First-principles data

ωB97X-D3(BJ) predicts that gaseous Mo(cod)(CO) (name: carbonyl(1,5-cyclooctadiene)molybdenum) has a shortest Mo-C distance (center to ligand) of 1.934 Å, a longest Mo-C distance (center to ligand) of 2.175 Å and a C-Mo-cod angle of 105 degrees.
DD-PBE0 on HSE06 geometries predicts that a complex of a missing oxygen atom and germanium substituting for silicon in low quartz (SiO<sub>2</sub>) (charge -1, spin 1/2, about C1 symmetry, nucleus: Ge with 3 O at 1.84 to 1.87 Å and 1 Si at 2.62 Å, part of the defect and with the most spin) (remark: a lower, rearranged state exists; the isotropic part lacks core polarization) has an isotropic ⁷³Ge hyperfine coupling a of -512 MHz and an axial ⁷³Ge hyperfine coupling b (A∥ = a + 2b) of -12.4 MHz.